Simulation summary

Formula; Space group; Case; Method; Result
Sc5Sn3Si; P63/mcm; (0001) surface, ending in half a plane of Sc2Si over Sc3Sn3; r2SCAN; tensile surface stress averaged over directions 0.5 N/m
ZnGeAsP (001) surface; I212121; top layer half a layer of As, then ZnGe, from the bulk band edges; r2SCAN; electron affinity 4.08 eV